DFT results

Task: estimate the DD-r2SCANH with spin-orbit coupling result for Zn2(NH2)Br3 (Pc).
Answer: lowest direct band-to-band transition energy minus band gap in DD-r2SCANH 0.00 eV